{"formula": "TiNb₂Mo₅", "sg": "Cm, No. 8", "case": "-2.4% isotropic strain within the (001) plane", "xc": "r2SCAN", "lattice parameter a [Å]": 9.343, "b lattice parameter [Å]": 4.397, "c [Å]": 6.484, "D_calc [g/cm^3]": 9.361, "nearest-neighbor distance averaged over all atoms [Å]": 2.686, "min. Nb–1NN distance [Å]": 2.671}
{"formula": "RuFeAl2", "sg": "P4/mmm", "case": "at 6 GPa", "xc": "optB86b-vdW", "density of states N(E) averaged over approximately EF ± 0.2 eV [states/eV per atom]": 0.931, "Fermi-surface average of vF [10⁵ m/s]": 3.565, "spin polarization near EF [%]": -42.95, "maximum site-projected spin moment [Bohr magnetons]": 0.734}